{"compound": "the gas-phase dissociative electron attachment e⁻ + CH2CHO → HCO + CH2⁻", "system": "parent molecule: vinoxy radical", "method": "PBE0-D3(BJ)//ωB97X-D3(BJ)", "remark": "not checked against measurements", "thermochemical threshold energy at 0 K [eV]": 3.75}
{"compound": "gas-phase ion-pair formation e⁻ + SiCl2(thf) → SiCl2⁻ + THF⁺ + e⁻", "system": "thf: tetrahydrofuran", "method": "r2SCAN-D4//ωB97X-D3(BJ)", "remark": "not checked against measurements", "thermochemical threshold energy at 0 K [eV]": 8.39}
{"compound": "the gas-phase ion-pair formation e⁻ + SiH(NHtBu)2 → Si(NHtBu)2⁺ + H⁻ + e⁻", "method": "r2SCAN-D4//ωB97X-D3(BJ)", "remark": "not checked against measurements", "thermochemical threshold energy at 0 K [eV]": 8.31}
{"compound": "gas-phase dissociative ionization e⁻ + AlMe2(NiPr2) → AlMe2 + NiPr2⁺ (rearranged) + 2 e⁻", "method": "r2SCAN-D4//ωB97X-D3(BJ)", "remark": "not checked against measurements", "thermochemical threshold energy at 0 K [eV]": 8.93}
{"compound": "the gas-phase dissociative electron attachment e⁻ + RhOI → RhI + O⁻", "method": "B2GP-PLYP-D3(BJ)//ωB97X-D3(BJ)", "remark": "not checked against measurements", "thermochemical threshold energy at 0 K [eV]": 2.65}
{"compound": "gas-phase dissociative electron attachment e⁻ + SnHMe2 → SnMe2⁻ + H", "method": "B2GP-PLYP-D3(BJ)//ωB97X-D3(BJ)", "remark": "not checked against measurements", "thermochemical threshold energy at 0 K [eV]": 1.13}
{"compound": "e + SeH → Se+ + H- + e (ion-pair production, gas phase)", "method": "CCSD(T)//ωB97X-D3(BJ)", "remark": "not checked against measurements", "thermochemical threshold energy at 0 K [eV]": 12.03}
{"compound": "gas-phase dissociative ionization e⁻ + BCl(NEtMe) → BCl + NEtMe⁺ (rearranged) + 2 e⁻", "method": "B2GP-PLYP-D3(BJ)//ωB97X-D3(BJ)", "remark": "not checked against measurements", "thermochemical threshold energy at 0 K [eV]": 8.93}
{"compound": "gas-phase dissociative ionization e⁻ + GeH3(SiMe3) → GeH3⁺ + SiMe3 + 2 e⁻", "method": "B2GP-PLYP-D3(BJ)//ωB97X-D3(BJ)", "remark": "not checked against measurements", "thermochemical threshold energy at 0 K [eV]": 11.16}
{"compound": "gas-phase dissociative electron attachment e⁻ + Ir(hfac)(C2H4) → Ir(hfac)⁻ + C2H4", "system": "hfac: hexafluoroacetylacetonato", "method": "B2GP-PLYP-D3(BJ)//ωB97X-D3(BJ)", "remark": "not checked against measurements", "thermochemical threshold energy at 0 K [eV]": 1.08}
{"compound": "gas-phase dissociative electron attachment e⁻ + FeMe2 → FeMe⁻ + CH3", "method": "r2SCAN-D4//ωB97X-D3(BJ)", "remark": "not checked against measurements", "thermochemical threshold energy at 0 K [eV]": 1.46}
{"compound": "gas-phase dissociative ionization e⁻ + iBu → CH3CH(CH)CH3⁺ (rearranged) + H + 2 e⁻", "system": "parent molecule: isobutyl radical", "method": "PBE0-D3(BJ)//ωB97X-D3(BJ)", "remark": "not checked against measurements", "thermochemical threshold energy at 0 K [eV]": 10.09}
{"compound": "dissociative attachment process e + CF3CHFCHF2 → F⁻ + CF3CHFCHF in the gas phase", "system": "parent molecule: 1,1,1,2,3,3-hexafluoropropane", "method": "CCSD(T)//ωB97X-D3(BJ)", "remark": "not checked against measurements", "thermochemical threshold energy at 0 K [eV]": 1.65}
{"compound": "gas-phase reaction e + Mo(C6H6)(CO)2 → C6H6⁺ + Mo(CO)2 + 2e", "method": "ωB97M-V//ωB97X-D3(BJ)", "remark": "not checked against measurements; a ground state's spin is unsure", "thermochemical threshold energy at 0 K [eV]": 12.04}
{"compound": "the gas-phase dissociative ionization e⁻ + MnMe → Mn + CH3⁺ + 2 e⁻", "method": "PBE0-D3(BJ)//ωB97X-D3(BJ)", "remark": "not checked against measurements; a ground state's spin is unsure", "thermochemical threshold energy at 0 K [eV]": 11.53}
{"compound": "the gas-phase ion-pair formation e⁻ + SiCpMe → SiMe⁺ + Cp⁻ + e⁻", "method": "CCSD(T)//ωB97X-D3(BJ)", "remark": "not checked against measurements", "thermochemical threshold energy at 0 K [eV]": 8.22}
{"compound": "the gas-phase dissociative electron attachment e⁻ + GaMe(OH)2 → Ga(OH)2⁻ + CH3", "method": "B2GP-PLYP-D3(BJ)//ωB97X-D3(BJ)", "remark": "not checked against measurements", "thermochemical threshold energy at 0 K [eV]": 1.18}
{"compound": "gas-phase dissociative electron attachment e⁻ + PMe → P⁻ + CH3", "method": "r2SCAN-D4//ωB97X-D3(BJ)", "remark": "not checked against measurements", "thermochemical threshold energy at 0 K [eV]": 1.91}
{"compound": "the gas-phase dissociative electron attachment e⁻ + GaMe2(SiH3) → GaMe2⁻ + SiH3", "method": "CCSD(T)//ωB97X-D3(BJ)", "remark": "not checked against measurements", "thermochemical threshold energy at 0 K [eV]": 1.93}
{"compound": "dissociative attachment process e + LaCl3(C2H4) → Cl⁻ + LaCl2(C2H4) in the gas phase", "method": "B2GP-PLYP-D3(BJ)//ωB97X-D3(BJ)", "remark": "not checked against measurements", "thermochemical threshold energy at 0 K [eV]": 1.32}
{"compound": "gas-phase dissociative electron attachment e⁻ + Nb(NEt2)3 → Nb(NEt2)2⁻ + NEt2", "method": "B2GP-PLYP-D3(BJ)//ωB97X-D3(BJ)", "remark": "not checked against measurements; spin-contaminated", "thermochemical threshold energy at 0 K [eV]": 3.34}
{"compound": "H⁻ + C2F3⁺ ion-pair channel of gas-phase C2HF3 under electron impact", "system": "parent molecule: trifluoroethylene", "method": "r2SCAN-D4//ωB97X-D3(BJ)", "remark": "not checked against measurements; a ground state's spin is unsure", "thermochemical threshold energy at 0 K [eV]": 13.82}
{"compound": "electron-attachment-induced fragmentation of vapor-phase CS2 into CS⁻ and neutral S", "method": "PBE0-D3(BJ)//ωB97X-D3(BJ)", "remark": "not checked against measurements", "thermochemical threshold energy at 0 K [eV]": 4.65}
{"compound": "the gas-phase ion-pair formation e⁻ + ZnMeF → ZnMe⁺ + F⁻ + e⁻", "method": "r2SCAN-D4//ωB97X-D3(BJ)", "remark": "not checked against measurements", "thermochemical threshold energy at 0 K [eV]": 9.65}